DFT results

- FeC6N2H4Br2 (Pmc21): r2SCAN+rVV10 effective mass of electrons along the crystallographic c axis 2.3 m0, a-axis electron effective mass 3.6 m0, electron m* (∥ b) 11 m0
- C10H8ClN3O4 (P-1): r2SCAN+rVV10 m_e* at 5° from the (010) plane normal 0.97 m0, effective electron mass at 2° to the a direction 3.0 m0, effective mass of electrons at an angle of 5° to the normal of the ab plane 4.2 m0
- NaGdOSe (I-4m2): DFT (r2SCAN) m_e* (∥ ab) 0.56 m0, effective mass of electrons along the crystallographic c axis 5.0 m0
- PbCu(CO3)2 (P-1): DFT (r2SCAN) effective electron mass at 5° to the a direction 6.0 m0, m_e* at 15° from the (010) plane normal 35 m0
- W2O3(PO4)2 (Pnnm): DFT (r2SCAN) effective mass of electrons along the crystallographic c axis 1.5 m0, a-axis electron effective mass 10 m0, electron m* (∥ b) 16 m0
- CsSrCo2Br8 (P-1): r2SCAN+U+rVV10 effective electron mass at 6° to the a direction 32 m0
- CoSc7Br12 (R-3): r2SCAN+rVV10 m_e* (∥ ab) 14 m0, effective mass of electrons along the crystallographic c axis 6.5 m0
- ZnGaAlTe3Se (P1): r2SCAN+rVV10 m_e* at 20° from the (010) plane normal 0.37 m0, m_e* at 19° from [11−1] 0.41 m0, m_e* at 6° from [101] 0.58 m0
- PbGa2UCl8 (P2/m): r2SCAN+rVV10 effective electron mass m*_e (∥ [101]) 10 m0, m_e* at 7° from [10−1] 36 m0
- Zn(BF4)2 (C2/c): r2SCAN+rVV10 electron m* at 2° relative to the c axis 0.71 m0, electron m* (∥ b) 0.90 m0, m_n* at 2° to the bc-plane normal 1.0 m0
- Na2Ni(CO3)2 (R-3): r2SCAN+U m_e* (∥ ab) 3.7 m0, effective mass of electrons along the crystallographic c axis 6.4 m0
- CaCu4S3 (Cmcm): DFT (r2SCAN) effective mass of electrons along the crystallographic c axis 0.17 m0, electron m* (∥ b) 0.50 m0, a-axis electron effective mass 0.64 m0
- Na2Cu2(P2O7)F2 (C2/c): DFT (r2SCAN) electron m* at 2° relative to the c axis 12 m0
- SrRh2F11 (I4/mcm): DFT (r2SCAN) m_e* (∥ ab) 27 m0
- CuPO3F·2H2O (P21/c): r2SCAN+rVV10 effective mass of electrons along the crystallographic c axis 15 m0, electron m* (∥ b) 22 m0
- Rb2SrBe2H8 (R-3m): r2SCAN+rVV10 m_e* (∥ ab) 0.82 m0, effective mass of electrons along the crystallographic c axis 0.62 m0